DFT results

In5As4Sb (Imm2) by PBEsol+D3(BJ) (remark: doubtful: it includes the strain energy of another functional's geometry) -> formation energy -0.1 eV per atom
AuZr (P4/nmm) by r2SCAN+rVV10 (remark: doubtful: it includes the strain energy of another functional's geometry) -> formation energy -0.6 eV per atom
Zr3RuZn2 (P4/mmm) by DFT-LDA (remark: doubtful: it includes the strain energy of another functional's geometry) -> formation energy -0.4 eV per atom
Zn2Sc6O (Fm-3m) by HSE -> formation energy -0.8 eV per atom
MgRb2Se4Sn (I-4) by DFT-LDA -> formation energy -1.0 eV per atom
InGa3P3Bi (R3m) by MACE-MPA-0 (machine-learned potential) -> formation energy -0.2 eV per atom
HfN3NbRu (P312) by DFT-LDA (remark: doubtful: it includes the strain energy of another functional's geometry) -> formation energy -1.3 eV per atom
CoPtGe2Si2 (R-3m) by r²SCAN -> formation energy -0.3 eV per atom